Within BEEF-vdW on rev-vdW-DF2 geometries, an ordered monolayer of the phosphonic acid C11H25O3P (R-PO(OH)2 → RPO3H* + H*, R = undecyl, H* on a surface anion) on bare w-ZnO(10-10) (molecules packed at 3.98 per nm², 2 to a cell) (remark: this kind of calculation missed its lab check; such changes were mostly too negative; a proton has passed between the heads, so the equation gives their average form) is found to have a work function change upon coating (vacuum level shift, no band bending) of -0.14 eV. An ordered monolayer of the thiol C11H22S (R-SH → RS* + ½ H2, R = undec-10-enyl) on adsorbate-free Au(111) surface (molecules packed at 4.58 per nm², 1 to a cell) was studied in rev-vdW-DF2 (remark: this kind of calculation missed its lab check; without the metal adatoms that real thiolates bind; such changes were mostly too negative; without the herringbone reconstruction), where its work function change upon coating equals -1.24 eV.